Calculated properties

compound  space group  functional  remark  orientationally averaged effective hole mass (harmonic average) [m₀]
Ga3ScO6  R-3, #148  r2SCAN meta-GGA  doubtful  2.250